Simulation summary

## Cd₃TeO₆(001) slab (No. 14)
PET-MAD results
adsorption energy of intact H₂ from a machine-learned potential, with geometries optimized by the same potential: -0.18 eV